Calculated properties

Compound & Functional & Remark & Nearest-neighbor Ga distance at the saddle point of the minimum-barrier hop [Å] & Elevation above the unadsorbed surface's outermost atom at the activated state of the easiest hop [Å] & Bader charge at the saddle point of the lowest-barrier hop [e] & Absolute Hirshfeld spin moment of the adatom at the saddle point of the easiest hop [μ_B] \\
\hline
isolated Mo adatom on the bare GaAs(110) surface & r²SCAN+rVV10 & functionals disagree on its spin & 2.53 & 0.08 & 0.58 & 3.41 \\